Simulation summary

RPBE gives diffusion of the pair of substitutional Si and a vacancy on Ni sites along the Σ5 (210)[001] symmetric tilt grain boundary in CsCl-type NiAl (remark: not checked against measurements; the defect's lowest form includes an antisite, and might come apart) a segregation energy relative to the same defect in bulk NiAl (negative = favourable) of -1.34 eV.

RPBE gives diffusion of the interstitial C along the coincidence interface of NiAl(110) with N-terminated wurtzite AlN(000-1) (matched at 8:11 surface cells, rotated by 12.4°, AlN strained by 3.7% and -2.7%) (remark: the same calculation in r2SCAN missed its lab check; an idealized interface; some host atoms leave their sites in the lowest form) a segregation energy relative to the same defect in bulk NiAl (negative = favourable) of -1.63 eV.